| Formula | Case | Functional | Remark | Electric quadrupole coupling constant C_Q of the O-17 nucleus [MHz] | Quadrupolar asymmetry parameter ηQ |
|---|---|---|---|---|---|
| amorphous oxide with a metal composition of In:Ga:Zn = 2:1:3 | O atom (bonded to 1 In, 1 Ga and 1 Zn; to 2 In, 1 Ga and 1 Zn without the defect; 1.70 Å from the defect) at interstitial H (charge -1; as a hydroxyl; nearest metals Zn at 2.4 Å, Zn at 2.5 Å, Ga at 2.5 Å, In at 2.8 Å and Ga at 3.0 Å) | r²SCAN | such values missed their lab check; a learned potential made the glass; metals trap two of the electrons, and in HSE06 such forms are almost never as stable as charge +1; includes a lasting rearrangement of the glass | 2.07 | 0.75 |